First-principles data

| Formula | Case | Functional | Remark | Result |
|---|---|---|---|---|
| a-HfO2 (6.7 OH/nm²) | reaction O-[C4H12NSi]* + HfCp2Cl2 → O-Hf(C5H5)2Cl* + [C4H12NSi]Cl (HfCp2Cl2 = dichlorobis(cyclopentadienyl)hafnium) at a full inhibitor layer of bis(dimethylamino)dimethylsilane (bound by SiMe2(NMe2)2 + H* → SiC4H12N* + C2H7N; 1.7 per nm²), in-plane cell area 1.19 nm², pressure of the gas 10 Pa | transition-state theory on r2SCAN+rVV10 | not checked against measurements; from a constrained structure, not a true saddle; one patch of a glass that a learned potential made; with estimated vibrations | log10 of the first-order pre-exponential factor for reaction of the adsorbed species in s⁻¹ at 250 °C 13.4; log10(k/s⁻¹) from the adsorbed state at 250 °C -23.0 |
| a-Al2O3 (7.2 OH/nm²) | reaction MoCl5 → MoCl4* + Cl* at a full inhibitor layer of phenol (bound by phenol + OH* → C6H5O* + H2O; 3.6 per nm²), less one molecule per cell,, in-plane cell area 1.11 nm², pressure of the gas 10 Pa | transition-state theory on r2SCAN+rVV10 | not checked against measurements; from a constrained structure, not a true saddle; one patch of a glass that a learned potential made; the slab has a lower form; with estimated vibrations | log10 of the first-order pre-exponential factor for reaction of the adsorbed species in s⁻¹ at 400 °C 11.4; log10(k/s⁻¹) from the adsorbed state at 400 °C 0.6 |